Simulation summary

formula; symmetry; method; remark; result
Mg2Hg4STe5; P3m1; PET-OMAD-S (machine-learned potential); without LO-TO splitting; maximum zone-center phonon frequency (no LO-TO splitting) 350 cm-1
FeRhCu4; Amm2; HISS; -; calculated electronic band gap 0.00 eV
LiKHgTe; F-43m; hybrid DFT (HSE06); -; volume per atom 30.0 A^3/atom
Mo3Ag; P2/m; DFT (r2SCAN); -; "density of states within about 0.2 eV of the Fermi energy 0.734 states/eV per atom; mean carrier speed at the Fermi energy 3.986 10⁵ m/s"